Calculated properties

platinum solute at the Σ11[1-10](113) symmetrical tilt grain boundary in face-centered cubic rhodium, 0.84 nm² per solute atom by PBEsol (remark: the same calculation in r2SCAN missed its lab check) => segregation energy from a substitutional site in bulk Rh (negative if bound) (most stable site) -0.11 eV
aqueous protolytic equilibrium [Ni(C2H3N3)2(H2O)4]²⁺ ⇄ [Ni(C2H2N3)(C2H3N3)(H2O)4]⁺ + H⁺, ligand, in any protonation state: 1,2,4-triazole by ωB97M-V/SMD//B3LYP-D4 with 12 explicit outer waters (remark: this method missed its lab check; the method's mean absolute error on like measurements is 1.6 log units) => pKa at 25 °C 8.6, standard Gibbs energy of reaction at 25 °C 48.8 kJ/mol
bare r-TiO2(110) (r = rutile), reaction Ti* + 4 Htfac(g) → Ti vacancy holding 4 H + Ti(tfac)4(g) (tfac = trifluoroacetylacetonate) at a top Ti atom (originally bonded to 5 O), 1.15 nm² supercell by r²SCAN+rVV10 (remark: this method missed its lab check on which materials etch; sensitive to the slab's thickness) => overall reaction energy per atom removed -1.51 eV
InP (indium phosphide) (F-43m, No. 216), ordered alloy with C substituting for 1 of 8 In atoms, neutral In7CP8 supercell, space group R3m by PBEsol (remark: may be of another magnetic state) => mean lattice constant a (of the host's cell) 5.755 Å, mean cell angle α (of the host's cell) 88.56 degrees, mean cell angle β (of the host's cell) 88.56 degrees, mean cell angle γ (of the host's cell) 88.56 degrees
ceria (CeO2) (Fm-3m, No. 225), substitutional Rh on the Ce site, at the chemical-potential limit giving the lowest formation energy, Δμ(Rh) = -0.41 eV, Δμ(Ce) = -8.7 eV (elemental references) by r²SCAN with HSE06 band edges (remark: an unsure finite-size correction; not checked against measurements) => formation energy with Fermi level at valence band top (charge +7) -4.00 eV
unterminated amorphous Al2O3, one impact of a neutral 50 eV Ar atom, impacting along the normal, with in-plane distances of 0.79 Å from O (0.6 Å below the surface top) and 0.88 Å from Al (1.2 Å below the surface top), at 0 K by r²SCAN molecular dynamics (remark: not checked against measurements; one trajectory, not a mean; a learned potential made the glass) => kinetic energy of the reflected Ar 2.16 eV, share of its energy that the reflected Ar keeps 4.3 %, exit angle of the reflected Ar (from the normal) 38 degrees, scattering angle of the reflected Ar (from its incident direction) 142 degrees
a-In-Ga-O (cation ratio In:Ga = 1:5), O atom (bonded to 4 Ga; 3.22 Å from the defect) at interstitial H (charge -1; as a hydroxyl; nearest metals Ga at 2.6 Å, In at 2.7 Å, Ga at 2.8 Å, Ga at 3.1 Å and Ga at 3.2 Å) by LAK on r²SCAN geometries (remark: such values missed their lab check; a learned potential made the glass; metals trap two of the electrons, and in HSE06 such forms are almost never as stable as charge +1; includes a lasting rearrangement of the glass) => quadrupole coupling C_Q of ¹⁷O 3.17 MHz
amorphous Ga-Zn oxide (Ga:Zn = 2:1), O atom (bonded to 1 Ga and 3 Zn at 1.89 to 2.06 Å), defect-free, quenched sample 3 by r²SCAN with semicore states (remark: such values missed their lab check; a learned potential made the glass) => quadrupole coupling C_Q of ¹⁷O -1.58 MHz
diffusion of niobium along the Σ3 (112)[1-10] symmetrical tilt grain boundary in body-centered cubic molybdenum by RPBE (remark: the same calculation in r2SCAN missed its lab check) => energy of the substitutional Nb above the most stable state of Nb there 0.00 eV, energy of the pair of substitutional Nb and a vacancy on Mo sites above the most stable state of Nb there 2.34 eV
CH3OH(ads) → CH2OH(ads) + H(ads) on chd-precovered (1.9 nm⁻²) Ru(0001), 1.59 nm² cell, chd: 1,3-cyclohexadiene by rev-vdW-DF2 => C-H distance in the transition state (breaking bond) 1.47 Å, magnitude of the transition state's imaginary frequency (rigid slab) 984 cm-1, net Bader charge on the adsorbate in the transition state -0.18 e, zero-point correction to the forward barrier -0.16 eV
amorphous 3:2:1 indium-gallium-zinc oxide, O atom (bonded to 1 In and 2 Ga; 1.90 Å from the defect) at an O vacancy holding two H (charge +2; as one H on metal and a hydroxyl; the missing O was bonded to 2 In and 2 Ga; nearest metals Ga at 1.7 Å, In at 2.3 Å, In at 2.4 Å, Ga at 2.6 Å and In at 3.5 Å) by HSE06 on r²SCAN geometries (remark: such values missed their lab check; a learned potential made the glass) => quadrupole coupling C_Q of ¹⁷O 4.60 MHz
low quartz (silica), Na-Al pair (Na_i–Al_Si), charge-state-specific ground-state geometry by r2SCAN (remark: the supercell may bias an open shell's anisotropy; not checked against measurements) => lowest principal value of the elastic dipole (positive if it expands the crystal) (charge +1, Fermi level at the valence band top) 0.3 eV, middle principal value of the elastic dipole (positive if it expands the crystal) (charge +1, Fermi level at the valence band top) 5.1 eV, highest principal value of the elastic dipole (positive if it expands the crystal) (charge +1, Fermi level at the valence band top) 11.0 eV